Q: What does r2SCAN give for wurtzite GaN co-doped with Mg (4.17% of cation sites) and Zr (4.17% of cation sites) (stress-free, one quasi-random Ga44Mg2Zr2N48 cell) (remark: not checked against measurements)?
A: The longitudinal sound speed along c at open circuit is 7.87 km/s.

Task: estimate the ωB97M-V//ωB97X-D3(BJ) result for gaseous Mo(CO)2(NH3)⁻ (anion of: amminedicarbonylmolybdenum).
Answer: ground-state spin multiplicity 2

Task: estimate the DD-r2SCAN result for an interstitial boron atom in monoclinic HfO₂ in #14 (net spin 1 μB at charge -2 and 0 μB at charge -3, in a metastable form at charge -2) (remark: one charge is never the lowest (negative U); such values missed their lab check).
Answer: emission width at 0 K (electron capture at charge -2) 0.47 eV

Task: estimate the r2SCAN+rVV10 result for the reaction O-H* + SiMe3(NEt2) → O-SiMe3* + HNEt2 (SiMe3(NEt2) = (diethylamino)trimethylsilane) on methylated a-SiO₂ (SiOCH model) with 2.8 Si-CH₃ and 1.4 OH per nm² (1.45 nm² cell) (remark: this method missed its lab check on barriers; one patch of a glass that a learned potential made; the slab may have a lower form).
Answer: activation barrier (from the adsorbed state) 0.50 eV and transition-state energy (relative to the separated reactants) -0.38 eV

Q: What does HSE06 give for a substitutional iron impurity in Si (charge 0, spin 2, about Cs symmetry, nucleus: Si with 4 Si at 2.35 to 2.36 Å, 5.94 Å from the atom with the most spin, mean of 2 alike) (remark: the isotropic part lacks core polarization)?
A: The isotropic ²⁹Si hyperfine coupling a is -3.65 MHz and the axial ²⁹Si hyperfine coupling b (A∥ = a + 2b) is -0.67 MHz.

Task: estimate the ωB97M(2)//PBE0-D3(BJ) result for the gas-phase reaction SiMe3(OEt) + NH3 → SiMe2(NH2)(OEt) + CH4 (remark: not checked against measurements; the barrier from the reactants' complex may be much higher).
Answer: activation enthalpy at 298 K (one step, from separated reactants) 202.4 kJ/mol

Q: What does r2SCAN give for an O atom (bonded to 2 In, 1 Ga and 1 Zn; 3.59 Å from the defect) at an O vacancy holding two H (charge 0; as two H on metals; the missing O was bonded to 3 In and 1 Zn; nearest metals In at 2.0 Å, In at 2.2 Å, In at 2.3 Å, Zn at 3.1 Å and Ga at 3.6 Å) in a-In–Ga–Zn–O with cation ratio In:Ga:Zn = 2:1:1 (remark: not checked against measurements; a learned potential made the glass; with the core hole its sign may differ)?
A: The initial-state O 1s binding-energy shift (relative to its element's mean in the defect-free film) is 0.59 eV and the initial-state O 1s binding-energy shift (relative to the same atom without the defect) is -0.01 eV.

Task: estimate the DD-PBE0 on HSE06 geometries result for a pair made of a carbon monovacancy and substitutional phosphorus on the silicon site in 4H-SiC (4H polytype, charge +2, spin 1/2, on the quasi-cubic site of C and the quasi-cubic site of Si, about C3v symmetry).
Answer: net spin on all the C atoms 0.30 electrons, net spin on all the P atoms 0.34 electrons and net spin on all the Si atoms 0.35 electrons

Task: estimate the r2SCAN-D4/SMD//B3LYP-D4 with no outer waters and a literature proton hydration energy result for the aqueous half-reaction [MoO2Cl(OH)(H2O)2] + e⁻ ⇌ [MoOCl(OH)3(H2O)]⁻ (remark: the same calculation in ωB97M-V/SMD missed its lab check; the method's mean absolute error on like measurements is 0.26 V).
Answer: standard reduction potential vs SHE -0.23 V

Task: estimate the r2SCAN with HSE06 band edges result for an interstitial silver atom in ZnO (with the pure elements as reservoirs) (remark: a lower state may be missing; not checked against measurements).
Answer: formation energy with Fermi level in mid gap 2.97 eV and most stable charge with Fermi level in mid gap 1 e

Q: What does PBE0-D3(BJ) give for the gas-phase reaction AlH2F → AlH2 + F (remark: not checked against measurements)?
A: The reaction enthalpy at 298 K is 634.7 kJ/mol and the reaction entropy at 298 K and 1 bar is 131 J/(mol K).

Task: estimate the B2GP-PLYP-D3(BJ)//ωB97X-D3(BJ) result for the gas-phase dissociation GaCl2(OMe) → GaCl2 + OCH3 (remark: not checked against measurements).
Answer: bond dissociation energy at 0 K 3.70 eV

Q: What does HSE06 give for substitutional indium on the gallium site in GaN (in its lowest form at each charge) (remark: not checked against measurements)?
A: The relaxation volume (charge 0) is 7.3 Å³, the slope of the formation energy with tensile biaxial strain in the (001) plane (charge 0) is -141 meV/% and the slope of the formation energy with tensile strain under uniaxial stress along [100] (charge 0) is -48 meV/%.

Task: estimate the r2SCAN result for an Ir atom dissolved interstitially in amorphous HfSiO₄ (charge +1, mean over cells' lowest sites) (remark: this method missed its lab check; a learned potential made the glass).
Answer: distance from Ir to its nearest atom 2.01 Å

Q: What does r2SCAN+rVV10 give for vacant O site in freestanding monolayer BiOCl (remark: one charge is never the lowest in HSE06 (negative U); such values missed their lab check)?
A: The transition level above valence band (+2/+1) is 2.08 eV, the transition level below conduction band (+2/+1) is 1.11 eV, the transition level relative to the vacuum level (+2/+1) is -5.63 eV, the transition level above valence band (+1/0) is 1.87 eV, the transition level below conduction band (+1/0) is 1.33 eV and the transition level relative to the vacuum level (+1/0) is -5.84 eV.

Task: estimate the ωB97X-D3(BJ) result for the reactant complex for gas-phase oxidative addition of Si₂H₆ to Pt(PF₃)₃ to give Pt(SiH₃)₂(PF₃)₃ (singlet).
Answer: entropy at 298 K and 1 bar relative to the separated reactants -163.1 J/(mol K), Pt-H distance (additional bond between the two reactants) 1.67 Å, Pt-H Mayer bond order (additional bond between the two reactants) 0.46 and total Hirshfeld charge on the first reactant's atoms 0.13 e